Ba$_3$Pb$_5$O$_8$ in I4mm, #107 / r2SCAN+D3(BJ) (remark: doubtful: the cell and its end members may not have kept one structure) / PbO–BaO mixing energy (P4/nmm endmembers as reference) -5.262 meV per atom